DFT results

HSE06 gives Ru2Ir3Zn (P4/mmm) a density of states N(E) averaged over approximately E_F ± 0.2 eV of 0.517 states/eV per atom.